Simulation summary

We ran LDA on orthorhombic FeCo5Al6 [Cmmm] and found that its calculated band gap Eg is 0.0 eV.
We ran HISS on monoclinic FePSe [P21/c] and found that its calculated minimum direct energy gap is 1.313 eV.